| crystal | theory | Hirshfeld atomic charge of iridium in product 1 [e] | length of the newly formed Si–Cl bond in the second product [Å] | Mayer bond index for the Si-Cl bond formed in the second product | Hirshfeld charge at the Si center of the second product [e] |
|---|---|---|---|---|---|
| abstraction IrCl(CO)<sub>3</sub>(g) + SiCl<sub>3</sub>(g) → Ir(CO)<sub>3</sub>(g) + SiCl<sub>4</sub>(g) | ωB97X-D3(BJ) | -0.07 | 2.02 | 1.25 | 0.34 |